Task: estimate the rev-vdW-DF2 result for a ZrS2 monolayer on a polar CuInP2Se6 monolayer (commensurate √3×√3/1×1 stack, 30° relative rotation, matching strain applied to the polar layer, its dipole moment directed towards ZrS2, which faces its copper side) (remark: not checked against measurements; rough, as the gap is nearly or fully closed; sensitive to the choice of valence shells).
Answer: interlayer binding energy Eb 19.75 meV Å⁻² and spacing of the atomic planes bounding the van der Waals gap 3.060 Å

Q: What does r2SCAN+rVV10 give for 6L WS2 (AbA/CaC/AbA/BcB/CaC/AbA) (atomic planes listed from the bottom, A/B/C for anions and a/b/c for cations) (remark: not checked against measurements)?
A: The interlayer binding energy per van der Waals gap is 22.39 meV Å⁻².

Q: What does LDA give for a bilayer of H-MoSTe (S-Mo-Te from the bottom) sliding from AbA BaB to AbA CbC stacking (sites lettered from the bottom, anions in capitals) (remark: not checked against measurements; rough, as the gap is nearly or fully closed; the LDA lacks long-range dispersion)?
A: The interlayer binding energy for AbA BaB stacking is 15.58 meV Å⁻².

Q: What does rev-vdW-DF2 give for an antiparallel bilayer of CdI2-type ZnBr2 on SnSe2 sliding from AbC AcB to AbC BaC stacking (sites lettered from the bottom, anions in capitals, strained to a common lattice) (remark: not checked against measurements; sensitive to the choice of valence shells)?
A: The interlayer binding energy in AbC AcB stacking is 14.74 meV Å⁻², the sliding barrier per cell (AbC AcB start) is 14.75 meV per unit cell, the sliding barrier per area out of AbC AcB stacking is 1.180 meV Å⁻², the sliding barrier per cell (AbC BaC start) is 12.42 meV per unit cell and the maximum lateral shear stress between the layers, starting from AbC AcB stacking is 262 MPa.